Calculated properties

GaGe2InTe5 (P3m1) by r2SCAN → density of states at the Fermi energy 0.351 states/eV per atom
NiPtSi (F-43m) by r2SCAN → density of states at the Fermi energy 0.562 states/eV per atom, average band velocity magnitude at E_F 7.202 10⁵ m/s
fcc aluminum, -1.2% biaxial strain in the (110) plane by PBEsol → density of states at the Fermi energy 0.400 states/eV per atom, average band velocity magnitude at E_F 14.27 10⁵ m/s, strain-induced change in total energy 1.050 meV atom⁻¹, half-trace of the in-plane stress tensor (compression negative) -1.198 GPa
AlB2-type magnesium diboride (P6/mmm), +3% uniaxial strain along [1-100] by r2SCAN → density of states at the Fermi energy 0.220 states/eV per atom, average band velocity magnitude at E_F 8.779 10⁵ m/s, strain-induced change in total energy 10.94 meV atom⁻¹, uniaxial tensile stress (negative in compression) 12.38 GPa
PbRh (P63/mmc), on the lattice of RhSn by r2SCAN → density of states at the Fermi energy 0.311 states/eV per atom, average band velocity magnitude at E_F 8.835 10⁵ m/s
C2ErNb (R-3m) by PBE+U → density of states at the Fermi energy 0.163 states/eV per atom, average band velocity magnitude at E_F 5.222 10⁵ m/s, spin polarization near the Fermi level -1.61 %, maximum local spin moment 2.983 μ_B
PtNiGeSi (Pmn21), +0.75% shear strain between [100] and [010] by r2SCAN → density of states at the Fermi energy 0.286 states/eV per atom
vanadium monoboride (VB) (Fm-3m) by r2SCAN → density of states at the Fermi energy 0.228 states/eV per atom, average band velocity magnitude at E_F 4.267 10⁵ m/s
copper (Cu) (Fm-3m) by WC → density of states at the Fermi energy 0.309 states/eV per atom, average band velocity magnitude at E_F 10.77 10⁵ m/s
AsBPSb (R3m) by r2SCAN → density of states at the Fermi energy 0.171 states/eV per atom, average band velocity magnitude at E_F 6.477 10⁵ m/s
tantalum disilicide (TaSi2) (P6/mmm) by PBEsol → density of states at the Fermi energy 0.404 states/eV per atom, average band velocity magnitude at E_F 8.894 10⁵ m/s, E − E(Fddd) 460.1 meV atom⁻¹
CMoNTa (P3m1) by PBE → density of states at the Fermi energy 0.252 states/eV per atom, average band velocity magnitude at E_F 3.464 10⁵ m/s
NbSi6Ta2 (C222), at 5 GPa by PBE → density of states at the Fermi energy 0.351 states/eV per atom
WC-type niobium nitride by PBE → density of states at the Fermi energy 0.111 states/eV per atom
vanadium carbide (VC) (P-6m2) by LDA → density of states at the Fermi energy 1.089 states/eV per atom, average band velocity magnitude at E_F 2.667 10⁵ m/s, relative energy (rocksalt phase = 0) 378.4 meV atom⁻¹
CGePb2 (R3m), +3.6% shear strain between [0001] and [1-100] by SCAN → density of states at the Fermi energy 0.234 states/eV per atom